crystal	system	theory	remark	d_avg(Si–O) for the second of two defect Si atoms (2 O neighbors) [Å]	⟨d(Si–O)⟩ over 3 O neighbors of one of the defect's two Si atoms [Å]	net integrated spin magnetization [Bohr magnetons]
hafnon (HfSiO4)	Si-on-Hf antisite neighboring a Si-on-Hf antisite, q = +3, point group C1	r²SCAN	further local modes may be missing	1.599	1.614	3